Simulation summary

Ga₂S₃, two-dimensional crystal
functional: SCAN
EA: 6.09 eV

w-BN, -1% uniaxial strain parallel to [11̄00]
functional: DFT (PBE)
strain energy per atom: 1.734 meV per atom
applied uniaxial stress (σ > 0 for tension): -9.226 GPa

In₄NPAs₂ (R3m), -4.5% uniaxial strain parallel to [0001]
functional: DFT (PBE)
density of electronic states g(E) within roughly 0.2 eV on either side of the Fermi level: 0.080 states/eV per atom
strain energy per atom: 15.76 meV per atom
applied uniaxial stress (σ > 0 for tension): -4.321 GPa

VNb₃N₄ (R3̄m), at p = 15 GPa
functional: DFT (PBEsol)
(V − V_0)/V_0: -4.054 %

ZrV2SSe5 (P3m1), -1.2% biaxial strain in the (0001) plane
functional: PBE+D3(BJ)
net magnetization: 0.20 μB per atom

KCoSi₃O₈ (P1̄)
functional: r2SCAN meta-GGA
net magnetization: 0.00 μB per atom

CdZnS₂ (P3m1)
functional: DFT (PBEsol)
softest optical mode frequency at q = 0 (negative if unstable): 53.83 1/cm
average high-frequency dielectric constant: 6.189
polarization-averaged long-wavelength refractive index: 2.488

ThNi₄Al₈ (I4/mmm)
functional: DFT (PBEsol)
bulk modulus: 135 GPa

Ca₂CoAs₂O₈ (C2/m)
functional: r2SCAN meta-GGA
maximum spin magnetic moment on a single atom: 2.690 μB

Ti₃Mo₃Al₂C₄ (P3̄m1)
functional: SevenNet-l3i5 (machine-learned potential)
remark: without LO-TO splitting
top zone-centre optical mode: 658 1/cm

InAlPSb (R3m)
functional: DFT-LDA
mean atomic volume: 26.5 A^3/atom

HfTiSe₄, two-dimensional crystal, in-plane strain: +2.25%, biaxial
functional: DFT (PBE)
EA: 5.34 eV

SiGe (P6₃/mmc)
functional: r2SCAN meta-GGA
average Fermi velocity: 12.25 10⁵ m/s

Mo₂CoPdSi₂ (R3̄m)
functional: r2SCAN meta-GGA
remark: doubtful: it includes the strain energy of another functional's geometry
formation enthalpy: 0.36 eV/atom

NaI (Fm-3m)
functional: PBE+SOC
effective mass of electrons: 0.26 mₑ

ZrS₂ (P4₂/nmc)
functional: DFT-LDA
mean atomic volume: 19.6 A^3/atom